* H-passivated Si(110) (one H per top Si atom) in which 7.2 H/nm² have been swapped for Br, removal of one surface atom as SiBr4(g), 1.25 nm² cell: rev-vdW-DF2//r2SCAN+rVV10 (remark: not checked against measurements; a rebuilt layer, which a real surface needn't reach; an upper bound) E_removal (easiest site found, any ligands from the surface) 4.70 eV
* H-passivated Ge(111) (one H per top Ge atom) in which 4.8 H/nm² have been swapped for I, removal of one surface atom as GeI2(g), 1.25 nm² cell: rev-vdW-DF2//r2SCAN+rVV10 (remark: not checked against measurements; an upper bound) E_removal (easiest site found, any ligands from the surface) 3.07 eV
* Si0.5Ge0.5(100), with OH on each dimer's Si and H on its Ge, on alternate sides of the row, removal of one surface atom as Si(g), 1.23 nm² cell: r2SCAN+rVV10 (remark: not checked against measurements; an upper bound; one random arrangement of the alloy) E_removal (easiest site found, any ligands from the surface) 6.33 eV
* Al(110) surface carrying 17.8 adsorbed bromine atoms per nm², with no termination before adsorption, removal of one surface atom as AlBr2(g), 0.90 nm² cell: r2SCAN+rVV10 (remark: not checked against measurements; a rebuilt layer, which a real surface needn't reach; an upper bound) E_removal (easiest site found, any ligands from the surface) 1.14 eV
* rearranged form of amorphous SiO2 with OH, after adsorbing 0.7 HF per nm², removal of one surface atom as H2O(g), 1.45 nm² cell: RPBE//r2SCAN+rVV10 (remark: not checked against measurements; a rebuilt layer, which a real surface needn't reach; an upper bound; one patch of a glass that a learned potential made) E_removal (easiest site found, any ligands from the surface) 0.74 eV
* Pt(111) surface carrying 11.2 adsorbed bromine atoms per nm², with no termination before adsorption, removal of one surface atom as PtBr2(g), 0.80 nm² cell: r2SCAN+rVV10 (remark: not checked against measurements; a rebuilt layer, which a real surface needn't reach; an upper bound; r2SCAN+rVV10's magnetism here may be an artefact) E_removal (easiest site found, any ligands from the surface) 2.66 eV
* Cu(110) surface carrying 22.3 adsorbed oxygen atoms per nm², with no termination before adsorption, removal of one surface atom as Cu(g), 0.72 nm² cell: r2SCAN+rVV10 (remark: not checked against measurements; a rebuilt layer, which a real surface needn't reach; an upper bound; r2SCAN+rVV10's magnetism here may be an artefact) E_removal (easiest site found, any ligands from the surface) 4.75 eV
* surface of amorphous InGaZnO4, initially clean, with HBr adsorbed at an areal density of 7.7 nm⁻², removal of one surface atom as H2O(g), 1.16 nm² cell: r2SCAN+rVV10 (remark: not checked against measurements; a rebuilt layer, which a real surface needn't reach; an upper bound; one patch of a glass that a learned potential made) E_removal (easiest site found, any ligands from the surface) 1.51 eV
* initially bare RuAl(110), after adsorbing 8.0 Cl per nm², removal of one surface atom as AlCl3(g), 1.00 nm² cell: RPBE//r2SCAN+rVV10 (remark: not checked against measurements; an upper bound; r2SCAN+rVV10's magnetism here may be an artefact) E_removal (easiest site found, any ligands from the surface) 1.91 eV
* initially bare InP(110), after adsorbing 2.7 Cl per nm², removal of one surface atom as InCl3(g), 1.47 nm² cell: HSE06//r2SCAN+rVV10 (remark: not checked against measurements; a rebuilt layer, which a real surface needn't reach; an upper bound) E_removal (easiest site found, any ligands from the surface) 3.80 eV
* rearranged form of bare β-Ga2O3(010), after adsorbing 5.1 HCl per nm², removal of one surface atom as GaCl3(g), 1.37 nm² cell: rev-vdW-DF2//r2SCAN+rVV10 (remark: not checked against measurements; a rebuilt layer, which a real surface needn't reach; an upper bound) E_removal (easiest site found, any ligands from the surface) 3.57 eV
* restructured a-HfO2 with F after adsorption of 5.0 HF molecules per nm², removal of one surface atom as H2O(g), 1.20 nm² cell: r2SCAN+rVV10 (remark: not checked against measurements; a rebuilt layer, which a real surface needn't reach; an upper bound; one patch of a glass that a learned potential made) E_removal (easiest site found, any ligands from the surface) 1.06 eV
* 4H-SiC(0001), with one H on each top Si atom, after adsorbing 2.0 O per nm², removal of one surface atom as Si(g), 0.98 nm² cell: RPBE//r2SCAN+rVV10 (remark: not checked against measurements; a rebuilt layer, which a real surface needn't reach; an upper bound; on the hexagonally stacked one of this polytype's two terraces) E_removal (easiest site found, any ligands from the surface) 10.77 eV
* AlN(10-10), with one OH on each top Al and one H on each top N, after adsorbing 1.1 HF per nm², removal of one surface atom as NH3(g), 0.93 nm² cell: r2SCAN+rVV10 (remark: not checked against measurements; a rebuilt layer, which a real surface needn't reach; an upper bound; the starting surface has a lower form) E_removal (easiest site found, any ligands from the surface) 0.58 eV
* initially bare MgO(100), after adsorbing 8.5 HCl per nm², removal of one surface atom as H2O(g), 1.41 nm² cell: RPBE//r2SCAN+rVV10 (remark: not checked against measurements; a rebuilt layer, which a real surface needn't reach; an upper bound) E_removal (easiest site found, any ligands from the surface) 1.57 eV
* anatase TiO2 (001), hydroxylated with 4.7 terminal OH per nm², at a HCl coverage of 6.2 per nm², removal of one surface atom as TiCl4(g), 1.28 nm² cell: HSE06//r2SCAN+rVV10 (remark: not checked against measurements; an upper bound) E_removal (easiest site found, any ligands from the surface) 1.64 eV